Simulation summary

Formula	Symmetry	experiment	Method	Result
Bi4SnTe7	#164	-	vdW-DF-cx	density 7.64 g/cm³; energy above competing phases 4 meV/atom
LuAgSe2	R-3m	LuAgSe2 (orthorhombic, AgErSe2 type, P212121): density = 7.64 g/cm³ (X-ray density)	r2SCAN+rVV10	density 7.98 g/cm³; energy above competing phases 28 meV/atom; cohesive energy 4.62 eV/atom
Cs2HgZnF6	#123	-	r2SCAN+rVV10	density 6.43 g/cm³; energy above competing phases 15 meV/atom; cohesive energy 3.47 eV/atom
CuAlP2Se6	R3	-	r2SCAN+rVV10	density 4.52 g/cm³; energy above competing phases -18 meV/atom; cohesive energy 3.48 eV/atom